SCAN0 predicts that Rb4Cu3AuO8 (space group Cm) (remark: doubtful: it includes the strain energy of another functional's geometry) has an energy of mixing from RbCuO2 and RbAuO2 in the Cmcm structure of 5.494 meV/atom.
SCAN0 predicts that AuCuRb₂O₄ (space group Amm2, No. 38) (remark: doubtful: it includes the strain energy of another functional's geometry) has an energy of mixing from RbCuO2 and RbAuO2 in the Cmcm structure of 12.94 meV/atom.